Simulation summary

crystal  symmetry  system  theory  remark  result
YZrPSe  R3m  -  DFT-r2SCAN  -  density of states N(E) averaged over approximately EF ± 0.4 eV 0.327 states/eV per atom
Ga₂AlAsTe₃  Cm  -  MACE-MPA-0 (machine-learned potential)  -  compression modulus 36 GPa
VCuAl  P4/nmm  (1 0 0) face, d_slab = 7.6 Å  DFT-PBEsol  -  density of states N(E) averaged over approximately EF ± 0.2 eV 0.659 states/eV per atom
Zr5Ni4Al  P4/m  Sc substituting for Zr (4-fold site), 1 in 15  r²SCAN+rVV10  -  density of states N(E) averaged over approximately EF ± 0.4 eV 0.714 states/eV per atom
Cs3AuGe4  Pmmn  (001) surface, 12.2 Å film  DFT-HSE06  -  theoretical E_gap 0.9 eV
molybdenum phosphide  I4₁md  -  DFT-PBEsol  -  E_form -0.7 eV/atom
Cd₃Zn₂SSe₄  Cm  neutral Zn vacancy (site 1 of 2), 30-atom cell, μi = μi(pure element)  DFT-HSE06  doubtful: it includes the strain energy of another functional's geometry  defect formation enthalpy ΔHf 4.4 eV
Ta₂AlC MAX phase  -  -  DFT-PBEsol  -  density of states N(E) averaged over approximately EF ± 0.4 eV 0.309 states/eV per atom
Cu₂C₃S₃  P1̄  -  HSE12s  -  density of states N(E) averaged over approximately EF ± 0.4 eV 0.145 states/eV per atom
Pd₂NiTe₆  P3̄1m  -  DFT-PBEsol  doubtful: two programs disagree under PBEsol  E_form -0.3 eV/atom
ordered SnS₀.₅Se₀.₅  Pmc2₁  atomically thin sheet, 1-layer  HSE06@PBE  -  theoretical E_gap 1.8 eV
NaAgTeI6  R3  -  PBEsol+D3  doubtful  directional harmonic mean hole mass ⟨1/mh*⟩⁻¹ 0.941 m_0
AlGa₃S₃Se  Cm  -  rev-vdW-DF2  -  lattice parameter a 6.306 Å; b-axis length 3.644 Å; lattice parameter c 15.73 Å; density ρ 3.779 g cm⁻³; average distance from each atom to its closest neighbor 2.379 Å; mean bond length at the S site for 3-fold coordination 2.363 Å
Ca2CdO3  Immm  (001) surface, 20.0 Å film  OFR2  -  electron affinity χ 1.8 eV
InGaAl₈As₈Sb₂  C2  -  DFT-PBEsol  -  theoretical E_gap 0.8 eV
UHg₂  P6/mmm  (101̄1) face, d_slab = 9.8 Å  DFT-r2SCAN  doubtful  work function φ 3.8 eV
orthorhombic nickel diselenide  -  (0 0 1) face, d_slab = 5.4 Å  DFT-r2SCAN  -  average distance from each atom to its closest neighbor 2.327 Å; distance between the top and bottom atomic planes of the slab 3.622 Å; shortest nearest-neighbor distance 2.251 Å
PbSnO3  C2/m  (100) surface, 18.8 Å film  DFT-PBEsol  -  valence band maximum below the vacuum level 6.4 eV
TiNb₃C₂N₂  I4/mmm  -  rev-vdW-DF2  -  density of states N(E) averaged over approximately EF ± 0.4 eV 0.418 states/eV per atom
Li₂ZnCdAs₂  P4̄m2  -  DFT (LDA)  -  volume per atom 18 Å3/atom
NiYb  Pnma  (0 1 0) face, d_slab = 5.8 Å  BEEF-vdW  4f levels left out  valence band maximum below the vacuum level 3.4 eV
Sc₂IrBiO₈  Cmmm  neutral antisite Ir on the Sc sublattice, supercell size: 24 atoms  DFT-r2SCAN  not the ground state  average nearest-neighbor outward relaxation at the defect site -0.075 Å; largest host-atom relaxation distance 0.110 Å
Ta₂Ru  I4/mmm  -  DFT-HSE06  -  density of states N(E) averaged over approximately EF ± 0.2 eV 0.611 states/eV per atom; average electron speed at the Fermi level 4.779 10⁵ m/s
SrTiVO5  C2/c  Rb substituting for Sr, 1 in 4  AM05  doubtful: the cells may differ in a second way, such as a distortion that only some of them made, so their differences needn't come from the stated change  density of states N(E) averaged over approximately EF ± 0.4 eV 0.241 states/eV per atom; spin polarization P close to the Fermi level 62.40 %; largest local spin magnetic moment μ_spin 0.989 μ_B